Ti2H (C2/m, No. 12); N12; enthalpy of formation -0.21 eV per atom
Mn4Al3In (I4/mmm); RPA@PBEsol (remark: doubtful: it includes the strain energy of another functional's geometry); enthalpy of formation -0.14 eV per atom